First-principles data

crystal	symmetry	case	theory	remark	result
Al2Sn intermetallic	I4/mmm, No. 139	cell parameters taken from Al2Pb	PBE	doubtful	density of states within about 0.2 eV of the Fermi level 0.493 states/eV per atom
2H-gold	-	-	PBE+D3(BJ)	-	density of states within about 0.2 eV of the Fermi level 0.309 states/eV per atom; mean Fermi velocity 12.28 10⁵ m/s
CoPtAl2 intermetallic	P4/mmm, No. 123	biaxial ε∥ = -1%, (001) plane	optB86b-vdW	-	density of states within about 0.2 eV of the Fermi level 0.391 states/eV per atom; mean Fermi velocity 5.757 10⁵ m/s; spin polarisation near the Fermi level 6.51 %; largest spin moment on one atom 0.771 μB
Pt6TiSi2 (platinum titanium silicide)	P-6, No. 174	-3% biaxial strain parallel to (0001), zero out-of-plane strain	PBE	-	density of states within about 0.2 eV of the Fermi level 0.213 states/eV per atom; energy relative to the unstrained cell 43.93 meV/atom; mean in-plane stress, positive in tension -16.68 GPa
Ni2InBi intermetallic	Immm, No. 71	-	PBEsol	-	density of states within about 0.2 eV of the Fermi level 0.652 states/eV per atom; mean Fermi velocity 5.227 10⁵ m/s
NiCuO4 (nickel copper oxide)	Amm2, No. 38	-	r2SCAN+rVV10	-	density of states within about 0.2 eV of the Fermi level 0.514 states/eV per atom
Nb4Sb2O	P-6m2, No. 187	-	LDA (VWN)	doubtful	density of states within about 0.2 eV of the Fermi level 0.305 states/eV per atom
LaAuIn intermetallic	P-62m, No. 189	cell parameters taken from LaRhIn	PW91	-	density of states within about 0.2 eV of the Fermi level 0.436 states/eV per atom
Bi2FeScO6 (bismuth iron scandium oxide)	P4/mmm, No. 123	-	PBEsol	-	density of states within about 0.2 eV of the Fermi level 0.500 states/eV per atom; spin polarisation near the Fermi level -77.01 %; largest spin moment on one atom 2.297 μB
RuCo intermetallic	R-3m, No. 166	cell parameters taken from RuIr	PBE	-	density of states within about 0.2 eV of the Fermi level 1.736 states/eV per atom; mean Fermi velocity 3.319 10⁵ m/s; spin polarisation near the Fermi level -20.19 %; largest spin moment on one atom 1.714 μB
TiNiSi2	P4/mmm	+1.6% uniaxial strain along [001]	rSCAN	-	density of states within about 0.2 eV of the Fermi level 0.465 states/eV per atom; mean Fermi velocity 4.442 10⁵ m/s
WCoGe (tungsten cobalt germanide)	P3112, No. 151	-	LDA	-	density of states within about 0.2 eV of the Fermi level 0.811 states/eV per atom
MgGaB2C2	Pmm2, No. 25	cell parameters taken from MgAlB2C2	LDA	-	density of states within about 0.2 eV of the Fermi level 0.175 states/eV per atom
Ba2HfNbO6 (barium hafnium niobium oxide)	P4/mmm, No. 123	-	PBEsol	-	density of states within about 0.2 eV of the Fermi level 0.230 states/eV per atom
GaBAsSb	Pmm2, No. 25	-	r2SCAN	doubtful	density of states within about 0.2 eV of the Fermi level 0.032 states/eV per atom
CrNbCN	R3m, No. 160	-	PBEsol	-	density of states within about 0.2 eV of the Fermi level 0.352 states/eV per atom; mean Fermi velocity 3.648 10⁵ m/s; spin polarisation near the Fermi level -8.34 %; largest spin moment on one atom 1.758 μB